Simulation summary

Within DFT-HSE06, TlThF5 (space group Amm2) is found to have a calculated energy band gap of 5.10 eV.

Ta4SiTe4 (space group Ibam) was studied in r2SCAN+rVV10, where its ΔHf equals -0.57 eV atom⁻¹.

orthorhombic NaRb₂CsBr₄ (space group Pmm2) was studied in r2SCAN+rVV10, where its ΔHf equals -1.91 eV atom⁻¹.

monoclinic TlICl₄ (space group C2/c) was studied in DFT-r2SCAN, where its volume equals 40.3 Å³/atom.

monoclinic AuCu₃Lu₄O₁₂ (space group Pm) was studied in DFT-r2SCAN, where its ΔHf equals -2.20 eV atom⁻¹.

Cs2PtI6 (space group Fm-3m) was studied in DFT-r2SCAN, where its ΔHf equals -0.97 eV atom⁻¹.

monoclinic YC₂O₄Cl₃ (space group C2/m) was studied in r2SCAN+rVV10, where its net spin moment equals 0.00 Bohr magnetons per atom.

Within DFT-r2SCAN, monoclinic Al₃PSe₃ (space group Cc) is found to have a calculated energy band gap of 1.92 eV.

Within DFT-r2SCAN, tetragonal Pd₂BaP (space group P4/nmm) is found to have a volume of 23.0 Å³/atom.

Within r2SCAN+rVV10, orthorhombic CoK₂S₂ (space group Ibam) is found to have a density of 2.67 g/cc, a formation energy ΔEcp relative to the most competing phases of -35 meV/atom and a cohesive energy Ec of 3.65 eV atom⁻¹.

Within a learned potential, on a structure that the potential relaxed and DFT didn't, tetragonal IrNi₂Ta₂ (space group I4/mmm) is found to have a mean atomic volume of the structure optimised with a machine-learned potential and not with DFT of 14.23 Å³/atom, a formation energy from a machine-learning potential on its own relaxed structure without DFT relaxation of -0.329 eV atom⁻¹ and an energy relative to competing phases from a machine-learning potential, on a geometry optimized with the potential but not with DFT of 126 meV/atom.

Experiment gives MgFe2O4 (magnesioferrite, inverse spinel, Fd-3m) a formation enthalpy of -1427 kJ/mol (298 K). Within r2SCAN+U, rhombohedral magnesium ferrite (MgFe₂O₄) (space group R3m) is found to have a ΔHf of -2.08 eV atom⁻¹.

Measurements on SrCN2 (phase not stated) find a formation enthalpy of -72.5 kcal/mol, or -0.786 eV/atom (298 K). alpha-strontium cyanamide was studied in r2SCAN+rVV10, where its ΔHf equals -1.01 eV atom⁻¹.

Within DFT-r2SCAN, trigonal Co₃LiSi₂ (space group P-3m1) is found to have a max. atomic moment of 0.46 μ_B, a Js of 0.00 T, an abs((N_↑ − N_↓)/(N_↑ + N_↓)) at EF of 0.0 % and an energy of the lowest non-ferromagnetic order relative to the ferromagnetic state of -11 meV per magnetic atom.

Within r2SCAN+rVV10, K2Ti(BO3)2 (space group P-3m1) is found to have a density of 2.91 g/cc and a cohesive energy Ec of 6.02 eV atom⁻¹.

Within DFT-HSE06, orthorhombic YTeBr (space group Pmmn) is found to have a calculated energy band gap of 2.02 eV.